First-principles data

[optB88-vdW//r2SCAN+rVV10] methylated amorphous SiO2 with 2.8 Si-CH3/nm² and 1.4 OH/nm² (model of SiOCH), reaction O-H* + AlCl3 → O-AlCl2* + HCl at a full inhibitor layer of (dimethylamino)trimethylsilane (bound by SiMe3(NMe2) + H* → SiC3H9* + C2H7N; 0.7 per nm²), 1.45 nm² supercell (remark: not checked against measurements; from a constrained structure, not a true saddle; one patch of a glass that a learned potential made; the slab may have a lower form): transition-state energy (relative to the separated reactants) = 0.56 eV, activation barrier (from the adsorbed state) = 1.77 eV, shift of the transition-state energy by the inhibitor (inhibited less uninhibited surface, each at its best site) = 1.29 eV
[rev-vdW-DF2] the reaction Al(dmap)Cl* → Al(dmap)* + Cl* on Al-terminated θ-CuAl2(001), dmap: 1-dimethylamino-2-propoxide (remark: the surface itself rearranges; an earlier saddle may be higher): Al-Cl distance in the transition state (breaking bond) = 3.93 Å, magnitude of the transition state's imaginary frequency (rigid slab) = 60 cm-1, zero-point correction to the forward barrier = -0.01 eV
[r2SCAN meta-GGA] amorphous phase of In-Ga-Zn-O with 2:1:2 cation stoichiometry, O atom (bonded to 1 In, 1 Ga and 1 Zn; 2.60 Å from the defect) at interstitial H (charge -1; as a hydroxyl; nearest metals Zn at 2.6 Å, In at 2.7 Å, In at 2.7 Å, Zn at 2.9 Å and In at 2.9 Å) (remark: such values missed their lab check; a learned potential made the glass; it may ionize in a larger cell; metals trap two of the electrons, and in HSE06 such forms are almost never as stable as charge +1): quadrupole coupling C_Q of ¹⁷O = 4.75 MHz, field-gradient asymmetry η = 0.58
[CCSD(T)//ωB97X-D3(BJ)] process SiF3(OSiH3)(g) + e⁻ → SiF2(OSiH3)(g) + F⁺(g) + 2e⁻ (remark: not checked against measurements): thermochemical threshold energy at 0 K = 24.44 eV
[HISS] oxygen vacancy in amorphous Ga–Zn–O (Ga:Zn = 2:1), realization no. 2 of the 168-atom cell (remark: a learned potential made the glass; not checked against measurements): transition level below conduction band (+2/0, between each charge's most stable site) = 0.49 eV
[LAK on r2SCAN geometries] low-density a-InGaZnO4 model with ρ = 5.24 g·cm⁻³, Zn atom (bonded to 4 O; to 5 O without the defect; 3.47 Å from the defect) at an O vacancy (charge +2; the missing O was bonded to 2 Ga and 2 Zn; nearest metals Zn at 1.8 Å, Zn at 2.5 Å, Ga at 2.5 Å, Ga at 2.6 Å and Zn at 3.5 Å) (remark: such values missed their lab check; a learned potential made the glass; includes a lasting rearrangement of the glass): quadrupole coupling C_Q of ⁶⁷Zn = 10.6 MHz
[HSE06 + transition-state theory with a kT/h prefactor] near-interfacial V_O in an amorphous Al2O3/In3GaZn2O8 bilayer, both layers amorphous, 2.2 Å into the amorphous Al2O3 from interface 1, total charge +1, reaction: H in the O vacancy → the vacancy + H on a nearby anion (remark: one path at one site in one model; an end point may not be fully relaxed; more than one step, with one saddle converged; the products have a lower arrangement; not checked against measurements): log10 of the zero-point-corrected reverse rate per second (at 125 °C) = -16.6, log10 of the zero-point-corrected reverse rate per second (at 400 °C) = -4.3
[optB88-vdW//rev-vdW-DF2] CuO(Me-amd)* on Cu(111), Me-amd: N,N'-dimethylacetamidinate (remark: the same calculation in rev-vdW-DF2 missed its lab check): formation energy (against Cu(s), CH4(g), NH3(g), H2O(g) and H2(g)) = 4.33 eV
[r2SCAN+rVV10] clean TiN (100) facet, inhibitor layer of acetylacetone (enol) (bound by Hacac → C5H7O2* + ½ H2), inhibitor coverage 0.6 nm⁻² (molecules), 1.78 nm² cell (remark: its electronic state is in doubt): work function = 2.72 eV
[HSE06 (partly with r2SCAN force constants) + T-matrix] zinc blende aluminium phosphide, carbon-for-phosphorus substitution (C_P), q = -1 (remark: not checked against measurements; the defect's scattering is probably a little low; a weak resonance can come from the cell's size): resonant phonon-scattering frequency = 6.5 THz
[B2GP-PLYP-D3(BJ)//ωB97X-D3(BJ)] gaseous PtBr(CO)2, name: bromodicarbonylplatinum (remark: not checked against measurements): vertical ionization energy = 8.56 eV, adiabatic ionization energy = 8.32 eV, vertical electron affinity = 2.54 eV, adiabatic electron affinity = 3.36 eV, anion vertical detachment energy = 4.00 eV
[r2SCAN on HSE06 geometries] beta-silicon nitride, nitrogen-site vacancy complexed with a germanium-for-silicon substitution (V_N–Ge_Si), charge 0, spin 1/2, on the N site with 3 Si at a mean 1.73 Å, about Cs symmetry, nucleus: Si with 3 N at 1.72 to 1.74 Å, with the most spin (remark: the isotropic part lacks core polarization): isotropic ²⁹Si hyperfine coupling a = -574 MHz, axial ²⁹Si hyperfine coupling b (A∥ = a + 2b) = -36.2 MHz
[r2SCAN+rVV10] amorphous SiCN:H dielectric whose H atomic fraction is 39% (represented by Si36N22C28H54), reaction Si-CH3 + H2 → Si-H + CH4 of one molecule with one Si-CH3 bond, mean from a sample of 3 typical bonds (remark: barely checked against measurements; the glass is a bond-switching model; probably about 0.2 eV too low, to judge by coupled cluster on molecules): transition-state energy (relative to the free gas and the empty glass) = 2.81 eV, activation barrier (from the molecule's lowest state beside the bond) = 2.93 eV
[ωB97X-D3(BJ)] gas-phase H2 activation by RuCl4 through oxidative addition to yield RuH2Cl4 (remark: a ground state's spin is unsure; spin-contaminated): transition-state entropy at 298 K and 1 bar (relative to the separated reactants, singlet path) = -112.0 J/(mol K), zero-point contribution to the transition-state enthalpy (relative to the separated reactants, singlet path) = 14.7 kJ/mol
[rev-vdW-DF2] ScCp2Cl* + AlI3* → ScCp2* + AlClI3* on the Al/Sc-terminated Al3Sc(111) surface (remark: this method missed its lab check; further bonds break past the saddle): activation barrier from the separately adsorbed reactants = 0.78 eV
[transition-state theory on r2SCAN+rVV10] Mo(110) (clean surface), reaction MoCl5 → MoCl4* + Cl* at a full inhibitor layer of N,N-dimethylaniline (bound by PhNMe2 → C8H10N* + ½ H2; 2.0 per nm²), less one molecule per cell,, surface cell area 1.54 nm², p = 10 Pa (remark: not checked against measurements; an upper limit; other bonds change too; with estimated vibrations): log10 of the net rate per site in s⁻¹, ignoring competing reactions (250 °C) = 4.1, log10 of the net rate per site in s⁻¹, ignoring competing reactions (400 °C) = 4.1, log10 of the net rate per site in s⁻¹, ignoring competing reactions (550 °C) = 4.0
[PBEsol ΔSCF on r2SCAN+rVV10 geometries] Ru(0001), with a quarter layer of O in hcp hollows (2×2), surface Ru atom (bonded to 9 Ru, and to F of the adsorbate; 1.2 Å below the adsorbate-free surface's top heavy atom) beside intact adsorbed BF3, coverage 0.99 per nm² (remark: its lab check passed, but had no case like this): core-level Ru 3d5/2 binding energy (from the Fermi level, calibrated to one measured line) = 279.71 eV, core-level Ru 3d5/2 binding-energy shift (relative to the substrate's own line) = -0.28 eV
[scalar-relativistic r2SCAN] an isolated pair of neutral Ca atoms, lowest electronic state found: energy of the next electron configuration found above the lowest (0.5 Å apart) = 0.09 eV, energy of the next electron configuration found above the lowest (0.6 Å apart) = 0.72 eV, energy of the next electron configuration found above the lowest (0.7 Å apart) = 0.84 eV, energy of the next electron configuration found above the lowest (0.8 Å apart) = 0.53 eV, energy of the next electron configuration found above the lowest (1 Å apart) = 0.51 eV, energy of the next electron configuration found above the lowest (1.1 Å apart) = 0.26 eV
[HSE06 ΔSCF on r2SCAN geometries] amorphous phase of In-Ga-Zn-O with 5:1:3 cation stoichiometry, O atom (neighbours Ga at 1.87 Å (which has 4 O), Zn at 1.88 Å (3 O), Zn at 1.91 Å (4 O); 2.86 Å from the defect) at an O vacancy (charge +2; the missing O was bonded to 2 In and 2 Zn; nearest metals In at 2.4 Å, Zn at 2.5 Å, Zn at 2.5 Å, In at 2.7 Å and Zn at 3.0 Å) (remark: not checked against measurements; a learned potential made the glass; without the cell's charged background, about 0.2 eV higher per unit of positive charge): core-level O 1s binding-energy shift (relative to its element's mean in the defect-free film) = 0.37 eV
[rev-vdW-DF2] outward transport of carbon atoms at the TaSi2 (10-12) facet terminated by silicon, 1.0 at./nm² of C, subsurface-to-surface migration between the most stable sites, starting depth up to 2.15 Å (remark: not checked against measurements): overall barrier (without zero-point energy) = 0.60 eV, zero-point correction to the barrier = -0.02 eV, rate prefactor (300 °C) = 7.2e+12 s⁻¹
[r2SCAN meta-GGA] amorphous phase of In-Ga-Zn-O with 2:2:1 cation stoichiometry, O atom (bonded to 1 Ga and 3 Zn; 3.48 Å from the defect) at interstitial H (charge -1; as H on metal; nearest metals Ga at 1.6 Å, Ga at 2.4 Å, Zn at 2.5 Å, Zn at 3.0 Å and In at 3.5 Å) (remark: not checked against measurements; a learned potential made the glass; usually not the lowest form at this charge; includes a lasting rearrangement of the glass; without the cell's charged background, about 0.2 eV higher per unit of positive charge; with the core hole its sign may differ): initial-state O 1s binding-energy shift (relative to its element's mean in the defect-free film) = -0.42 eV, initial-state O 1s binding-energy shift (relative to the same atom without the defect) = -0.40 eV
[ωB97M-V//ωB97X-D3(BJ)] gas-phase dissociation SiMe(CF3)⁺ → SiMe + CF3⁺ (remark: not checked against measurements): dissociation energy at 0 K = 3.29 eV
[optB88-vdW//rev-vdW-DF2] Hhfac adsorbed on Ir(211), Hhfac: hexafluoroacetylacetone (enol) (remark: the same calculation in rev-vdW-DF2 missed its lab check): adsorption energy (negative if bound) = -2.45 eV, formation energy (against H2O(g), CH4(g), HF(g) and H2(g)) = 7.09 eV
[r2SCAN+rVV10] monoclinic HfO2, space group P21/c, doped with lanthanum (6.25% of cation sites) and containing 1.56% compensating oxygen vacancies, in-plane cell vectors of the polar phase's (001) plane scaled by -2% biaxial strain, own orientation of lowest energy, one special quasi-random Hf30La2O63 cell: effective coordination number of La = 5.9, mean bond length of La = 2.341 Å, effective coordination number of Hf = 6.6, mean bond length of Hf = 2.109 Å, effective coordination number of O = 3.3, mean bond length of O = 2.113 Å